First-principles data

Th diffusion in bulk fcc Ir by RPBE (remark: the same calculation in r2SCAN missed its lab check) => energy of the substitutional Th above the most stable state of Th there 0.00 eV, energy of the pair of substitutional Th and a vacancy on Ir sites above the most stable state of Th there 0.51 eV
GaN(0001) with 7.6 × 10¹⁴ HCl/cm² adsorbed on an initial termination of 75% Ga–OH and 25% Ga–H$_{2}$O, removal of one surface atom as GaCl3(g), 1.05 nm² surface cell by rev-vdW-DF2//r2SCAN+rVV10 (remark: not checked against measurements; a rebuilt layer, which a real surface needn't reach; an upper bound; the polar slab has an unscreened field; the starting surface has a lower form) => removal energy (at the easiest site found, with any ligands taken from the surface) 3.07 eV
hafnium oxide HfO$_{2}$ in Pca2$_{1}$, Si$_\text{Hf}$-C$_\text{O}$ pair, charge +1, spin 1/2, on the O site with 4 Hf at a mean 2.18 Å, about C1 symmetry, nucleus: O with 1 C at 1.43 Å and 3 Hf at 2.13 to 2.36 Å, 1.43 Å from the atom with the most spin by r2SCAN on HSE06 geometries (remark: the electron may be partly the host's own; in a test radical the isotropic part was over 25% off the all-electron value) => isotropic ¹⁷O hyperfine coupling a -19.7 MHz, axial ¹⁷O hyperfine coupling b (A∥ = a + 2b) -14.0 MHz
cadmium sulfide CdS in F$\bar{4}$3m, stretched along [100], otherwise unconstrained by r2SCAN meta-GGA (remark: past the first instability in r2SCAN) => stiffness of the softest long-wavelength acoustic wave (at 25% tensile strain) -0.5 GPa, stiffness of the softest long-wavelength acoustic wave (at 27.5% tensile strain) -1.0 GPa, stiffness of the softest long-wavelength acoustic wave (at 30% tensile strain) -1.4 GPa, stiffness of the softest long-wavelength acoustic wave (at 45% tensile strain) -15.6 GPa
Al(acac)(CH3)2 adsorbed on Al/Cu-terminated η2-CuAl(001) (axes b < c < a), acac: acetylacetonate by rev-vdW-DF2 => shortest bond from adsorbate O to surface Al 1.88 Å, shortest bond from adsorbate C to surface Al 2.12 Å, Al-C bond length within the adsorbate 1.97 Å, longest C-C bond length within the adsorbate 1.52 Å, longest Al-O bond length within the adsorbate 1.89 Å, longest C-O bond length within the adsorbate 1.49 Å
Hf-doped layered hexagonal AlN with charge-compensating cation vacancies (Hf on 6.25%, vacancies on 2.08% of cation sites), layers held flat, Al$_{44}$Hf$_{3}$N$_{48}$ SQS supercell, one configuration, coherent with wurtzite (0001) at +2% biaxial strain by r2SCAN+rVV10 => effective coordination number of Al 3.9, mean bond length of Al 1.875 Å, effective coordination number of Hf 4.6, mean bond length of Hf 2.034 Å, effective coordination number of N 3.8, mean bond length of N 1.883 Å
niobium nitride Nb$_{4}$N$_{3}$ in I4/mmm, vacancy-assisted Na migration, Nb-site substitutional–vacancy pair, vacancy also on the Nb site by r2SCAN meta-GGA => Bader charge of Na (at the transition state) 0.80 e, magnetic moment of Na (at the transition state) 0 μB, relaxation volume (at the transition state) -1.3 Å³, shortest Na-N distance (at the transition state) 2.23 Å, shortest Na-Nb distance (at the transition state) 2.81 Å
bare silver (111) substrate, band of the rock of CH3 bonded to N (the highest in wavenumber of 3 such; one mode per cell) at the reacting site after the step SiMe3(NMe2) → SiMe3* + NMe2*, cell area 1.2 nm² by rev-vdW-DF2 (remark: not checked against measurements; the product may have lower forms) => infrared intensity (per cell, field normal to the surface) 0.5 km/mol
anatase TiO2 with 4 P for Ti and 1 Ti vacancy in 16 formula units, lowest arrangement found, stress-free, space group P1, the ideal anatase cell's axes a ≤ b by DFT (PBEsol) (remark: the same calculation in r2SCAN+rVV10 missed its lab check) => soft-mode frequency along a 89 cm-1, soft-mode frequency along b 124 cm-1, soft-mode frequency along c 388 cm-1, soft-mode share of the ionic permittivity along a 0.13, soft-mode share of the ionic permittivity along b 0.06, soft-mode share of the ionic permittivity along c 0.07
zinc telluride ZnTe in F$\bar{4}$3m, brittle cleavage parallel to the (111) crystallographic plane, complementary Zn- and Te-terminated surfaces, initial interplanar distance 2.65 Å at the cleavage plane by r2SCAN meta-GGA (remark: not checked against measurements; may depend on the slab's thickness) => relaxed work of separation (both faces together, in the 1×1 cell) 1.798 J/m², rigid work of separation (both faces together, unrelaxed) 1.966 J/m², rigid work of separation per broken bond 1.99 eV
gas-phase conversion of SiF$_{4}$ to SiCl$_{3}$SiF$_{3}$ via silylation by Si$_{2}$Cl$_{6}$ with release of SiCl$_{3}$F by PBE0-D3(BJ)//ωB97X-D3(BJ) (remark: not checked against measurements) => reaction enthalpy at 298 K 25.6 kJ/mol
Ge(100)-(2×1), with one OH and one H on each dimer, and every OH on the same side of the row, gain peak (mostly the antisymmetric C-H stretch of CH3 bonded to N; the lower in wavenumber of 2 such) in the infrared difference spectrum (after less before, reacting groups only, field normal to the surface, 20 cm-1 line width) of the step O-H* + Hf(NMe2)4 → O-Hf(NMe2)3* + HNMe2, 1.3 nm² cell by r2SCAN+rVV10 (remark: not checked against measurements; the product may have lower forms) => infrared intensity gained (per cell, as that of one line of the same height) 42 km/mol
Ga at the As site near the GaAs(110) interface with HfO$_{2}$ on top, interface 1 (HfO$_{2}$ on the upper (110) face of GaAs), 1.1 Å into GaAs, bonded to 3 Ga + 1 Hf by TASK (remark: one site in one model; shallow levels aren't counted) => stable charge with the Fermi level at the VBM of GaAs 0.00 e, stable charge with the Fermi level at the CBM of GaAs -2 e
a-InGaZnO (In:Ga:Zn = 1:4:1), Ga atom (bonded to 4 O; 3.33 Å from the defect) at an O vacancy holding two H (charge 0; as two H on metals; the missing O was bonded to 3 Ga and 1 Zn; nearest metals Ga at 1.7 Å, Ga at 2.0 Å, Ga at 2.4 Å, Zn at 2.7 Å and Ga at 3.5 Å) by r2SCAN meta-GGA (remark: not checked against measurements; a learned potential made the glass; with the core hole its sign may differ) => initial-state Ga 1s binding-energy shift (relative to its element's mean in the defect-free film) -0.43 eV, initial-state Ga 1s binding-energy shift (relative to the same atom without the defect) 0.08 eV
vapour-phase ligand metathesis Ru(CH$_{2}$CHCH$_{2}$)$_{2}$(1,5-C8H12) + BH$_{3}$ → RuH(CH$_{2}$CHCH$_{2}$)(1,5-C8H12) + BH$_{2}$CH$_{2}$CHCH$_{2}$, cod: 1,5-cyclooctadiene by r2SCAN-D4//ωB97X-D3(BJ) (remark: not checked against measurements) => reaction enthalpy at 298 K 38.6 kJ/mol
Sb substituting for Si at the (103)[010] symmetric tilt grain boundary in C11b MoSi2, one solute atom per 0.99 nm² by RPBE (remark: not checked against measurements) => Rice-Wang change in the work of separation per solute atom (negative if embrittling) (solute at its most stable site on either fracture surface) -2.28 eV
diamond cubic Si, Te$_\text{Si}$-Bi$_\text{Si}$ pair, charge 0, spin 1/2, about C3v symmetry, nucleus: Si with 4 Si at 2.35 to 2.36 Å, 3.87 Å from the atom with the most spin, mean of 3 alike by DD-PBE0 on HSE06 geometries (remark: probably depends on the cell's size; the isotropic part lacks core polarization) => isotropic ²⁹Si hyperfine coupling a -6.35 MHz, axial ²⁹Si hyperfine coupling b (A∥ = a + 2b) -0.78 MHz
non-crystalline In$_{2}$O$_{3}$, O atom (bonded to 4 In; 3.85 Å from the defect) at interstitial H (charge +1; as a hydroxyl; nearest metals In at 2.4 Å, In at 2.7 Å, In at 2.8 Å, In at 2.9 Å and In at 3.7 Å) by r2SCAN meta-GGA (remark: such values missed their lab check; a learned potential made the glass) => quadrupole coupling C_Q of ¹⁷O 3.21 MHz, field-gradient asymmetry η 0.16
a-InGaZnO (In:Ga:Zn = 1:1:4), O atom (bonded to 2 Ga and 2 Zn; 3.65 Å from the defect) at an O vacancy with one H 3.0 Å away (charge -1; as H on metal; the missing O was bonded to 1 In and 2 Zn; the metals nearest to the vacant site are In at 1.5 Å, Zn at 1.7 Å, Zn at 2.6 Å, Ga at 3.1 Å and Zn at 3.1 Å) by r2SCAN meta-GGA (remark: not checked against measurements; a learned potential made the glass; metals trap two of the electrons, and in HSE06 such forms are almost never as stable as charge +1; without the cell's charged background, about 0.2 eV higher per unit of positive charge; with the core hole its sign may differ) => initial-state O 1s binding-energy shift (relative to its element's mean in the defect-free film) 0.59 eV, initial-state O 1s binding-energy shift (relative to the same atom without the defect) -0.11 eV
acid dissociation [Hg(HSO$_{4}$)(H$_{2}$O)$_{5}$]⁺ ⇌ [Hg(SO$_{4}$)(H$_{2}$O)$_{5}$] + H⁺ in water, ligand, in any protonation state: sulfate by ωB97M-V/SMD//B3LYP-D4 with 12 explicit outer waters (remark: this method missed its lab check; the method's mean absolute error on like measurements is 1.6 log units) => pKa at 25 °C -0.8, standard Gibbs energy of reaction at 25 °C -4.6 kJ/mol
amorphous In-Ga-O with In:Ga = 1:5, Ga atom (bonded to 4 O; to 5 O without the defect; 2.19 Å from the defect) at an O vacancy with one H 3.0 Å away (charge -1; as H on metal; the missing O was bonded to 3 Ga; the metals nearest to the vacant site are Ga at 1.4 Å, Ga at 1.7 Å, Ga at 2.2 Å, Ga at 3.5 Å and Ga at 3.5 Å) by HSE06 on r2SCAN geometries (remark: such values missed their lab check; a learned potential made the glass; metals trap two of the electrons, and in HSE06 such forms are almost never as stable as charge +1; includes a lasting rearrangement of the glass) => quadrupole coupling C_Q of ⁷¹Ga 17.0 MHz
β-Si3N4 in P63/m, Al on Si's site next to interstitial H, net spin 1 μB at charge -1 and 0 μB at charge -2 by DD-r2SCAN + one-dimensional multiphonon theory with HSE06 coupling (remark: one charge is never the lowest (negative U); it has rearranged away from the named sites; the pair isn't bound at some charges; one vibration describes it poorly; depends on where the coupling is taken; such values missed their lab check badly, and real capture can be far faster) => direct multiphonon capture cross-section at 300 K (electron capture at charge -1) 1.3e-22 cm²
amorphous Ga-Zn oxide (Ga:Zn = 5:1), Ga atom (bonded to 3 O and 1 H; to 4 O without the defect; 1.73 Å from the defect) at an O vacancy holding two H (charge +2; as one H on metal and a hydroxyl; the missing O was bonded to 3 Ga; nearest metals Ga at 1.8 Å, Ga at 1.8 Å, Ga at 2.5 Å, Ga at 3.3 Å and Ga at 3.4 Å) by HSE06 on r2SCAN geometries (remark: such values missed their lab check; a learned potential made the glass) => quadrupole coupling C_Q of ⁷¹Ga 27.9 MHz
reaction SiH$_{3}$Cl* → SiH$_{3}$* + Cl* on Ni/Si-terminated NiSi(111) precovered with 6.9 Cl per nm², surface cell area 1.16 nm² by rev-vdW-DF2 (remark: not checked against measurements; the layer rearranges into a higher form than its reference, and a lower one may exist) => reaction energy (each species adsorbed separately) -0.10 eV